[PBEsol] Ba3SrSi8 (R32): polycrystalline transverse sound velocity = 2.933 km/s, Debye temperature from elastic constants = 335.2 K
[r2SCAN] BaCa3MgTe5 (barium calcium magnesium telluride) (Cm, monoclinic): polycrystalline transverse sound velocity = 2.135 km/s, Debye temperature from elastic constants = 218.8 K
[Stillinger-Weber (force field)] ordered Cd0.5Hg0.5S0.25Se0.25Te0.5 (Amm2, orthorhombic): polycrystalline transverse sound velocity = 1.727 km/s, Debye temperature from elastic constants = 185.3 K
[PET-MAD-S 1.6 (machine-learned potential)] ordered Rb0.5K0.5TlAu2Te2 (C2/m, monoclinic): polycrystalline transverse sound velocity = 1.376 km/s, Debye temperature from elastic constants = 145.0 K
[PBEsol] LiTa2NbO8 (lithium tantalum niobium oxide) (Cm, monoclinic): polycrystalline transverse sound velocity = 2.867 km/s, Debye temperature from elastic constants = 403.9 K
[PBEsol] InGaAlBAs3N (P1, triclinic): polycrystalline transverse sound velocity = 3.008 km/s, Debye temperature from elastic constants = 381.2 K
[HISS] RbCuZnSe2 (rubidium copper zinc selenide) (Cmme, orthorhombic): polycrystalline transverse sound velocity = 1.359 km/s, Debye temperature from elastic constants = 152.0 K
[AM05] RbCd2BO3BrCl (R3, rhombohedral): polycrystalline transverse sound velocity = 1.617 km/s, Debye temperature from elastic constants = 180.5 K
[PBEsol] GaPOTeSe2 (P1): polycrystalline transverse sound velocity = 1.793 km/s, Debye temperature from elastic constants = 202.8 K
[PET-OMAD-S (machine-learned potential)] TiGeO4 (I-4m2, tetragonal): polycrystalline transverse sound velocity = 3.831 km/s, Debye temperature from elastic constants = 575.1 K
[PBEsol] Rb2MgO2 (rubidium magnesium oxide) (Ibam, orthorhombic): polycrystalline transverse sound velocity = 1.746 km/s, Debye temperature from elastic constants = 220.7 K
[PBEsol] Al3AsSb2 (I-4m2, tetragonal): polycrystalline transverse sound velocity = 2.772 km/s, Debye temperature from elastic constants = 305.9 K
[PBEsol] Sc4S3O4 (Amm2): polycrystalline transverse sound velocity = 3.640 km/s, Debye temperature from elastic constants = 505.8 K
[PET-OMAD-S (machine-learned potential)] BeZn3Cd2S4Se2 (P1, triclinic): polycrystalline transverse sound velocity = 2.437 km/s, Debye temperature from elastic constants = 295.4 K
[r2SCAN] Rh (P63/mmc, hexagonal): polycrystalline transverse sound velocity = 3.394 km/s, Debye temperature from elastic constants = 469.8 K; vs observed: Rh (Fm-3m): transverse speed of sound = 3470 m/s, Debye temperature = 478 K (from elastic constants)
[SevenNet-l3i5 (machine-learned potential)] Al2Ga2GeO8 (C2/m): polycrystalline transverse sound velocity = 4.099 km/s, Debye temperature from elastic constants = 614.1 K